First-principles data

amorphous InGaZnO4 of low density (4.75 g/cm³), O atom (bonded to 1 In, 1 Ga and 2 Zn at 1.94 to 2.18 Å), defect-free, quenched sample 8
functional: r2SCAN with semicore states
remark: such values missed their lab check; a learned potential made the glass
quadrupole coupling C_Q of ¹⁷O: -4.75 MHz